Simulation summary

crystal, method, remark, 0 K thermochemical limit for the reaction [eV]
gas-phase dissociative electron attachment e⁻ + TiCpH2 → TiH2 + Cp⁻, B2GP-PLYP-D3(BJ)//ωB97X-D3(BJ), not checked against measurements, 2.39